Simulation summary

[r²SCAN] Ti2Mo4Si5 [Ibam]: modulus of rigidity (G) = 113 GPa, Young's modulus E = 288 GPa
[r²SCAN] rhombohedral tricalcium silicate: modulus of rigidity (G) = 54 GPa, Young's modulus E = 139 GPa; vs experiment: Ca3SiO5 (phase not stated): Young's modulus = 135 GPa
[r²SCAN] U2PtC2 [I4/mmm]: modulus of rigidity (G) = 69 GPa, Young's modulus E = 182 GPa
[r2SCAN+rVV10] Li6MgPd12 [R-3]: modulus of rigidity (G) = 37 GPa, Young's modulus E = 100 GPa
[r²SCAN] thallium bismuth telluride [R-3m]: modulus of rigidity (G) = 19 GPa, Young's modulus E = 47 GPa
[r²SCAN] BiMg2InN4 [Pmn21]: modulus of rigidity (G) = 57 GPa, Young's modulus E = 147 GPa
[r²SCAN] Cd2ZnO3 [Imm2]: modulus of rigidity (G) = 22 GPa, Young's modulus E = 62 GPa
[r2SCAN+rVV10] CsSn6Te8 [P-3]: modulus of rigidity (G) = 16 GPa, Young's modulus E = 41 GPa